We ran CCSD(T)//ωB97X-D3(BJ) on the gas-phase dissociative ionization e⁻ + ZrEtCl2 → ZrCl2 + C2H5⁺ + 2 e⁻ (remark: not checked against measurements) and found that its thermodynamic threshold (T = 0 K) is 11.12 eV.
When CH₂CH adspecies on the Si termination of TaSi₂(101̄2) is calculated with rev-vdW-DF2 (remark: this method missed its lab check), the formation energy (reference species: CH₄(g), H₂(g)) is 1.56 eV.